First-principles data

[r2SCAN] SnCSi22 in Amm2: average distance between C and its 4 nearest neighbours = 1.997 Å
[PBEsol] Si6Ge5C in P1, No. 1: average distance between C and its 4 nearest neighbours = 1.999 Å